First-principles data

formula; symmetry; case; method; remark; result
VTa3NbC5; R3m; Mo substituting for Ta (site 3 of 3), 16.7% Mo; DFT-r2SCAN; -; "a 3.119 angstrom; cell length c 37.94 angstrom; mean distance between the dopant and its 6 nearest neighbours 2.207 angstrom; relative change in volume per atom -0.692 %"
CaCuIn; #189; -; DFT-PBEsol; without LO-TO splitting; highest phonon wavenumber at q = 0 (without LO–TO splitting) 188 cm-1
TiSn4S8Se2; C2/m; sheet, 1 layer; PET-OMAD-S+D3(BJ) (machine-learned potential); -; cleaving energy 0.5 J/m²
Ir3Rh15Al16Ga2; C2/m; far pair; PET-OMat-S (machine-learned potential); -; defect–defect interaction energy (negative if attractive) 0.003 eV
Ba2LaTaO6; R-3; Sc substituting for Ta, 1 in 4; r²SCAN+rVV10; doubtful: it includes the strain energy of another functional's geometry; substitution energy E_sub 4.7 eV
Ca3TlN; Pm-3m; neutral Ca vacancy, 40-atom cell; DFT-r2SCAN; -; "avg. 1NN radial relaxation around the defect (+ outward, − inward) 0.174 angstrom; maximum host-atom displacement Δr_max 0.174 angstrom"
CrAs₂; #34; -; DFT-r2SCAN; -; "a 5.407 angstrom; cell parameter along the b axis 6.356 angstrom; cell length c 3.098 angstrom"
Fe₅Co₄Pd; #83; -; DFT-PBEsol; -; minimum optical phonon frequency ω_min at the Γ point (imaginary modes negative) 99.15 cm-1